r2SCAN+D3(BJ)-ATM gives VNbO4 (#4) a maximum spin magnetic moment on a single atom of 1.486 μB.

rVV10 gives CdNiCl4 (C2/m) (+2.4% uniaxial strain along [010], other dimensions held) a maximum spin magnetic moment on a single atom of 1.498 μB, a strain energy per atom of 2.801 meV atom⁻¹ and a stress along the uniaxial loading direction (positive for tension) of 1.620 GPa.

HSEsol predicts that cubic BaFeO3 (Pm-3m) has a maximum spin magnetic moment on a single atom of 3.690 μB.

PBE+U predicts that Fe4TiMnO8 (#44) has a maximum spin magnetic moment on a single atom of 4.470 μB.